Simulation summary

formula	space group	system	method	remark	result
SrPb3Ti4O12	Amm2	Sn substituting for Pb (site 1 of 3), 1 in 6	DFT (r2SCAN)	-	calculated maximum gap around the Fermi energy 1.728 eV; calculated energy separation between the highest filled and lowest empty states 1.728 eV
α-UH2O4	-	Pu_U center, 1 in 8	DFT (r2SCAN)	-	net magnetic moment of the simulation cell (spin only) 2 Bohr magnetons; largest atomic spin magnetic moment 2.260 Bohr magnetons
NbPt9Zn2	P4/mmm, No. 123	-	mBEEF	-	near-Fermi-level density of states (DOS, window half-width ≈ 0.4 eV) 0.566 states/eV per atom
Ba2OsHO6	Cm, No. 8	-	DFT (r2SCAN)	not the ground state	largest atomic spin magnetic moment 0.435 Bohr magnetons
CsRbInBiI6	F-43m, No. 216	-	hybrid DFT (HSE06)	-	calculated band gap 0.85 eV
Sc3Rh2Pt	P4/mmm, No. 123	-	DFT (r2SCAN)	doubtful	near-Fermi-level density of states (DOS, window half-width ≈ 0.2 eV) 0.422 states/eV per atom
SrPd2GeP	I4mm, No. 107	-	DFT (r2SCAN)	-	lattice parameter a 4.325 angstrom; c-axis lattice parameter 10.00 angstrom
α-HGaO2	Pnma	(010) surface, 7.4 Å film	hybrid DFT (HSE06)	-	slab thickness between the outermost nuclei 6.568 angstrom; minimum interatomic distance 0.976 angstrom
ZrHgS2	R-3m	(11-20) surface, 3.6 Å film	hybrid DFT (HSE06)	-	average nearest-neighbor distance 2.699 angstrom; slab thickness between the outermost nuclei 2.556 angstrom; minimum interatomic distance 2.402 angstrom
In4GaAl3N8	Cm, No. 8	Ga_Al^0 center (site 1 of 3), 32-atom cell	DFT (r2SCAN)	-	avg. 1NN radial relaxation around the defect (+ outward, − inward) 0.046 angstrom; maximum atomic displacement in the host lattice 0.057 angstrom
Cu2HgSnTe4	I-42m	Lu substituting for Sn, 1 in 4	DFT-PBEsol	-	ΔE_sub -1.50 eV
V2AlN	R-3m, No. 166	Vac_Al^0 center, 28-atom cell	DFT (r2SCAN)	-	avg. 1NN radial relaxation around the defect (+ outward, − inward) 0.007 angstrom; maximum atomic displacement in the host lattice 0.034 angstrom